[r²SCAN+rVV10] clean Si(001)-(2×1) with a top layer of Sb, neutral S atom on Si's site, surface supercell of 2.36 nm² (remark: this method missed its lab check; may include the trapping of the dopant's carrier): segregation energy from the ninth atomic layer to the fourth atomic layer (under a dimer row) (negative if favourable) = 0.05 eV, segregation energy from the ninth atomic layer to the sixth atomic layer (negative if favourable) = -0.03 eV
[HSE06-D3(BJ)//r²SCAN+rVV10] clean Ge(001) 2×1, neutral S atom on Ge's site, surface supercell of 1.28 nm² (remark: r2SCAN+rVV10 missed its lab check; includes a rearrangement of the surface; its electronic state is in doubt; may include the trapping of the dopant's carrier): segregation energy from the ninth atomic layer to the fourth atomic layer (under a dimer row) (negative if favourable) = -1.39 eV
[rev-vdW-DF2//r²SCAN+rVV10] clean diamond(001)-2×1, neutral Si atom on C's site, 1.01 nm² cell (remark: r2SCAN+rVV10 missed its lab check; a structure isn't fully relaxed; its electronic state is in doubt): segregation energy from the ninth atomic layer to the fourth atomic layer (under a dimer row) (negative if favourable) = 1.44 eV